DFT results

Crystal & Space group & Case & Functional & Remark & Result \\
\hline
rhombohedral lanthanum bismuth telluride La$_2$BiTe & R-3m, rhombohedral & (11-20)-oriented surface, 4.6 Å thin film & DFT-HSE06 & - & work function 2.93 eV \\
tetragonal TiWCo$_3$Al$_3$ intermetallic & P-4m2, tetragonal & neutral tungsten-on-cobalt antisite defect ($\mathrm{W_{Co}}$) (next to 4 Al, 4 Co and 4 W), 32-site supercell, all Δμ = 0 relative to the elemental phases & DFT-r2SCAN & - & defect formation energy 0.35 eV \\
hexagonal Lu$_5$Tl$_3$ intermetallic & P6$_3$/mcm, hexagonal & neutral interstitial oxygen atom ($\mathrm{O_{i}}$), supercell size: 32 atoms & BEEF-vdW & - & density of states within about 0.4 eV of the Fermi level 0.888 states/eV per atom \\
tetragonal mercury thallium chloride HgTlCl & P4/nmm, tetragonal & (100)-oriented surface, 10.9 Å thin film & WC & doubtful: it includes the strain energy of another functional's geometry & surface energy 0.22 J/m² \\
tetragonal Pt$_2$Cu$_3$ intermetallic & P4$_2$/m, tetragonal & - & DFT-PBEsol & - & volume 12.9 Å³ per atom \\
monoclinic zinc scandium tin nitride ZnSc$_2$SnN$_4$ & Pm, monoclinic & - & DFT-PBEsol & doubtful & hole mass (harmonic mean over directions) 1.617 m_e \\
Pb5Sn2Se6Te & P1 & neutral Pb vacancy (site 1 of 5), 28-atom cell & DFT-HSE06 & - & calculated widest gap near the Fermi level 0.389 eV; calculated gap between filled and empty levels 0.000 eV \\
rhombohedral Y$_2$SiSe & R-3m, rhombohedral & (10-10)-oriented surface, 3.5 Å thin film & DFT-r2SCAN & - & mean distance to the nearest neighbour 2.763 Å; distance between the film's outermost nuclei 5.500 Å; shortest distance between two atoms 2.673 Å \\
rock-salt SrO & - & rubidium incorporated on the strontium sublattice ($\mathrm{Rb_{Sr}}$), site fraction 1/16 & DFT-r2SCAN & - & substitution energy 4.93 eV \\
SrFe2P4 & I4/mmm & - & DFT-r2SCAN & - & lattice constant a 6.602 Å; lattice constant c 5.321 Å \\
orthorhombic ordered Cd$_{0.2}$Zn$_{0.8}$S$_{0.6}$Te$_{0.4}$ & Imm2, orthorhombic & (010)-oriented surface, 6.1 Å thin film & HISS+SOC & - & calculated band gap 2.01 eV \\
triclinic CaRhAl$_{11}$ intermetallic & P-1, triclinic & neutral calcium-on-aluminum antisite defect ($\mathrm{Ca_{Al}}$) (next to 10 Al), 26-site supercell, all Δμ = 0 relative to the elemental phases & DFT-PBEsol & - & defect formation energy 1.14 eV \\